## W₃ReSSe₇ (P1), vanadium substitutional on W (next to 2 S and 4 Se), substituted fraction x = 1/6
optB88-vdW results
remark: doubtful: it includes the strain energy of another functional's geometry
substitution energy: -0.67 eV

## ordered Mg₀.₂₅Cd₀.₇₅Se₀.₇₅Te₀.₂₅ (P3m1), Br substitutional on Se (site 3 of 3), substituted fraction x = 1/12
revTPSS results
remark: doubtful: it includes the strain energy of another functional's geometry
substitution energy: 0.85 eV

## L21 MnRh₂Al, Ni substitutional on Mn, substituted fraction x = 1/8
PET-OMat-S (machine-learned potential) results
substitution energy: 0.88 eV

## defect stannite ZnGa2Se4 (I-42m), Si substituting for Ga, 1 in 10
SevenNet-l3i5 (machine-learned potential) results
substitution energy: 0.68 eV

## Fe₃Al₂Si₃ (P-1), Pd substitutional on Al (13-fold site), substituted fraction x = 1/8
HSE06 hybrid DFT results
remark: doubtful: it includes the strain energy of another functional's geometry
substitution energy: 1.58 eV

## Ag₂ZnSnS₄ (I-42m), Mg substitutional on Sn, substituted fraction x = 1/4
r2SCAN+rVV10 results
remark: doubtful: it includes the strain energy of another functional's geometry
substitution energy: -0.53 eV

## In₅NAs₄ (I-4), Cd substitutional on In (next to 4 As), substituted fraction x = 1/20
r2SCAN meta-GGA results
substitution energy: 1.12 eV

## ScCoFeGe₂ (I-4m2), Zn substitutional on Fe, substituted fraction x = 1/5
MACE-MPA-0 (machine-learned potential) results
substitution energy: 0.33 eV

## CsMg₂Cd₂As₃ (Pmmm), Ag substitutional on Cd, substituted fraction x = 1/8
MACE-MPA-0 (machine-learned potential) results
substitution energy: 0.22 eV

## wurtz-stannite Cu₂CdSiS₄, Sb substitutional on Cd, substituted fraction x = 1/4
HSE06 hybrid DFT results
substitution energy: 2.82 eV

## PtNi₃O₆ (R3), Co substitutional on Ni (site 3 of 3), substituted fraction x = 1/12
DFT (PBEsol) results
substitution energy: -0.37 eV

## Ag₂HgI₄ (P-42m), Au substitutional on Hg, substituted fraction x = 1/4
r2SCAN+SOC results
remark: doubtful: it includes the strain energy of another functional's geometry
substitution energy: 1.38 eV